First-principles data

Within r2SCAN+rVV10, Cs4SnGeSi2 (C2/c) is found to have a total magnetic moment per atom of 0.00 μ_B/atom.
monoclinic Rb2Ge2S5 (No. 15) was studied in r2SCAN+rVV10, where its total magnetic moment per atom equals 0.00 μ_B/atom.
Within r2SCAN+U+rVV10, monoclinic Fe5Li3Na2O10 (No. 11) is found to have a total magnetic moment per atom of 0.00 μ_B/atom.
Within DFT-r2SCAN, La2Ta2O7I2 (P42/m) is found to have a total magnetic moment per atom of 0.00 μ_B/atom.
Mg8ThSi7F48 (R-3) was studied in DFT-r2SCAN, where its total magnetic moment per atom equals 0.00 μ_B/atom.
Within DFT-r2SCAN, tetragonal HfBaP2 (No. 129) is found to have a total magnetic moment per atom of 0.00 μ_B/atom.
monoclinic ZnCu2GeO4 (No. 7) was studied in DFT-HSE06, where its total magnetic moment per atom equals 0.00 μ_B/atom.
Within DFT-r2SCAN, orthorhombic TiB (No. 71) is found to have a total magnetic moment per atom of 0.00 μ_B/atom.
Within r2SCAN+rVV10, NaPaO3 (R3c) is found to have a total magnetic moment per atom of 0.00 μ_B/atom.
monoclinic Ti5KSe8 (No. 12) was studied in DFT-r2SCAN (remark: the magnetic order is undecided), where its total magnetic moment per atom equals 0.00 μ_B/atom.
Within DFT-r2SCAN, La2Pd6Si (Immm) is found to have a total magnetic moment per atom of 0.00 μ_B/atom.
Li2MgBr4 (Cmmm) was studied in r2SCAN+rVV10, where its total magnetic moment per atom equals 0.00 μ_B/atom.
HgCdTi2O6 (R3) was studied in DFT-HSE06, where its total magnetic moment per atom equals 0.00 μ_B/atom.
cubic Cu24BiDy4Na3O32 (No. 204) was studied in r2SCAN+U (remark: 4f moments left out; the magnetic order is undecided), where its total magnetic moment per atom equals 0.01 μ_B/atom.
orthorhombic CuNi8Pa2Si (No. 47) was studied in DFT-r2SCAN, where its total magnetic moment per atom equals 0.00 μ_B/atom.
Zn2Ge3O8 (P4332) was studied in DFT-r2SCAN, where its total magnetic moment per atom equals 0.00 μ_B/atom.
Within DFT-r2SCAN, orthorhombic SnInCo2W4 (No. 63) is found to have a total magnetic moment per atom of 0.00 μ_B/atom.
monoclinic Ta2Hf2Y3LaN10 (No. 6) was studied in DFT-r2SCAN, where its total magnetic moment per atom equals 0.00 μ_B/atom.
Within r2SCAN+U, orthorhombic RuAcO3 (No. 62) is found to have a total magnetic moment per atom of 0.00 μ_B/atom.
Within DFT-r2SCAN, monoclinic MgPtO4H2 (No. 12) is found to have a total magnetic moment per atom of 0.00 μ_B/atom.
Within r2SCAN+rVV10, PbNbO3F (P21/c) is found to have a total magnetic moment per atom of 0.00 μ_B/atom.
Within r2SCAN+rVV10, rhombohedral Ir2Te3Se3 (No. 148) is found to have a total magnetic moment per atom of 0.00 μ_B/atom.
Within r2SCAN+rVV10, monoclinic Cu2Sr8Li2NaSi4Cl5 (No. 10) is found to have a total magnetic moment per atom of 0.00 μ_B/atom.
monoclinic In18GeSb6S35 (No. 6) was studied in HSEsol, where its total magnetic moment per atom equals 0.00 μ_B/atom.